First-principles data

compound & space group & theory & result \\
\hline
Na3BiV2O8 & P21/c & r2SCAN & size of the V NMR quadrupolar coupling C$_Q$ 1.08 MHz; highest V NQR frequency 0.215 MHz \\
AlZnAg$_2$F$_7$ weberite & - & r2SCAN & size of the Al NMR quadrupolar coupling C$_Q$ 1.48 MHz; highest Al NQR frequency 0.440 MHz \\